Simulation summary

r2SCAN+rVV10 run on graphite (C) (space group P63/mmc), +0.75% uniaxial strain along [1-100] finished: energy relative to the unstrained structure = 1.562 meV atom⁻¹, uniaxial stress (tension positive) = 7.968 GPa
vdW-DF3-opt1 run on Bi2YS4Cl (space group C2/m), on the lattice of Bi2InS4Cl finished: hole effective mass (harmonic mean over directions) = 0.672 m₀
r2SCAN+D3(BJ) run on titanium niobium oxide TiNb3O8 (space group P-3m1) finished: electronic DOS in a window of about ±0.4 eV centered on the Fermi energy = 0.420 states/eV per atom, spin polarization near E_F = 84.68 %, largest atomic spin magnetic moment = 0.643 μ_B
DFT (LDA) run on C4H10Br2CuN10 (space group P-1) (remark: doubtful) finished: average electron effective mass = 4.83 m₀
SCAN+rVV10 run on zinc-blende CdSe finished: ΔH_f = -0.7 eV/atom; vs measured: CdSe (α, P63mc): formation enthalpy = -0.739 eV/atom (298.15 K, Knudsen/torsion effusion)
DFT (PBEsol) run on intermetallic HfZr2Ag3 (space group I4/mmm) finished: electronic DOS in a window of about ±0.4 eV centered on the Fermi energy = 0.943 states/eV per atom
DFT (r2SCAN) run on intermetallic Zr4Cu3Ni5Sn4 (space group P-43m), on the lattice of Zr4Ni5Ag3Sn4 finished: calculated energy band gap = 0.0 eV
DFT (r2SCAN) run on intermetallic SrAu2Sn2 (space group P4/nmm) finished: volumetric mass density = 9.498 g/cm3, mean nearest-neighbor separation = 2.898 Å, lattice parameter a = 4.687 Å, lattice parameter c = 11.44 Å, average Sn-site bond length (first coordination sphere) = 2.782 Å
hybrid DFT (HSE06) run on Ru4CoAu4 (space group I4/mmm), -3.6% biaxial strain in the (100) plane, other dimensions held (remark: doubtful) finished: energy relative to the unstrained structure = 49.82 meV atom⁻¹, average in-plane stress (tensile positive) = -15.74 GPa
DFT (r2SCAN) run on BaAg2SiS3Se (space group Cmc21) finished: volume = 24 Å3/atom
DFT (r2SCAN) run on Zr3SnN (space group Cmcm), on the lattice of Ti3SnN finished: electronic DOS in a window of about ±0.2 eV centered on the Fermi energy = 0.434 states/eV per atom, Hill shear modulus = 104.3 GPa, Young's modulus (Voigt–Reuss–Hill average) = 282.2 GPa, Poisson's ratio from the Hill-averaged bulk and shear moduli = 0.353, isotropic aggregate V_P = 7.128 km s⁻¹, speed of sound (shear waves, polycrystal) = 3.398 km s⁻¹
DFT (PBEsol) run on intermetallic Mo5Cu (space group C2/m) finished: ΔH_f = 0.3 eV/atom